DFT results

## Be2Cd2Se3Te [No. 6]
DFT (PBEsol) results
lowest zone-center optical phonon frequency (negative if imaginary): 13.23 cm-1

## Hf2RhNi intermetallic [No. 123]
hybrid DFT (HSE06) results
lowest zone-center optical phonon frequency (negative if imaginary): 69.86 cm-1